[MACE-MPA-0 (machine-learned potential)] Zr2Ni2GaSb (I-42d, tetragonal): Voigt–Reuss–Hill shear modulus = 70.20 GPa, Hill-averaged Young's modulus = 180.2 GPa, single-crystal elastic constant C11 = 236.3 GPa, single-crystal elastic constant C12 = 91.25 GPa, single-crystal elastic constant C13 = 87.96 GPa, single-crystal elastic constant C33 = 238.9 GPa